Simulation summary

1. MoCo, film with its surfaces parallel to the (101) planes, about 8 Å thick ({111} on the underlying cubic axes), with Ir for the outermost Co: LDA (VWN) density of electronic states g(E) within roughly 0.2 eV on either side of the Fermi level 1.034 states/eV per atom
2. Zr2CN (R-3m), (11-20) surface, 9.8 Å film: r²SCAN density of electronic states g(E) within roughly 0.2 eV on either side of the Fermi level 0.394 states/eV per atom
3. RhPd2, film with its surfaces parallel to the (0001) planes, about 14 Å thick ({111} on the underlying cubic axes), with Pt for the outermost Pd: GGA-PBE density of electronic states g(E) within roughly 0.2 eV on either side of the Fermi level 2.014 states/eV per atom, spin polarisation in the vicinity of the Fermi level -2.98 %, maximum site-projected spin moment 0.148 Bohr magnetons
4. TaPbSe2 (P-6m2), (11-20) surface, 8.5 Å film: GGA-PBE (remark: doubtful) density of electronic states g(E) within roughly 0.2 eV on either side of the Fermi level 0.446 states/eV per atom
5. CoPd2Ni2 (I4mm), (1 1 0)-oriented surface, 7.4 Å film: GGA-PBE density of electronic states g(E) within roughly 0.2 eV on either side of the Fermi level 1.440 states/eV per atom, spin polarisation in the vicinity of the Fermi level -80.16 %, maximum site-projected spin moment 2.012 Bohr magnetons
6. CoAuSe4 (P21/c), (0 1 0)-oriented surface, 9.0 Å film: r²SCAN density of electronic states g(E) within roughly 0.2 eV on either side of the Fermi level 0.563 states/eV per atom
7. LiZn, film with its surfaces parallel to the (111) planes, about 14 Å thick, with Al for the outermost Zn: LDA (VWN) density of electronic states g(E) within roughly 0.2 eV on either side of the Fermi level 0.341 states/eV per atom
8. Bh CoPt (P-6m2), (11-20)-oriented surface, 5.4 Å film: GGA-PBEsol density of electronic states g(E) within roughly 0.2 eV on either side of the Fermi level 1.450 states/eV per atom, spin polarisation in the vicinity of the Fermi level -72.08 %, maximum site-projected spin moment 2.028 Bohr magnetons